## AsCdP (space group I2_12_12_1)
an optimally tuned hybrid (PBE-based) results
tuned percentage of short-range HF exchange: 23.2 %